{"compound": "MgPd₄Ga₂Al", "space_group": "R-3m", "method": "r²SCAN", "electrons per atom (filled shells, Al 3p)": 2.1, "band centre from the Fermi level (filled shells, Al 3p) [eV]": -4.39}
{"compound": "La₅Pb₄", "space_group": "Pnma", "method": "r²SCAN", "electrons per atom (filled shells, La 5d)": 2.0, "band centre from the Fermi level (filled shells, La 5d) [eV]": -1.64, "electrons per atom (filled shells, La 4f)": 0.1, "band centre from the Fermi level (filled shells, La 4f) [eV]": -1.03, "electrons per atom (filled shells, Pb 6s)": 1.5, "band centre from the Fermi level (filled shells, Pb 6s) [eV]": -8.30}
{"compound": "TlMnIO6", "space_group": "P312", "method": "r²SCAN", "electrons per atom (filled shells, I 5p)": 1.5, "band centre from the valence band top (filled shells, I 5p) [eV]": -6.77, "electrons per atom (filled shells, O 2p)": 4.9, "band centre from the valence band top (filled shells, O 2p) [eV]": -3.15}
{"compound": "Rh₃PdIn₄", "space_group": "R-3m", "method": "r²SCAN", "electrons per atom (filled shells, Rh 4d)": 8.5, "band centre from the Fermi level (filled shells, Rh 4d) [eV]": -2.41, "electrons per atom (filled shells, Pd 4d)": 9.4, "band centre from the Fermi level (filled shells, Pd 4d) [eV]": -3.52, "electrons per atom (filled shells, In 5s)": 0.9, "band centre from the Fermi level (filled shells, In 5s) [eV]": -6.96}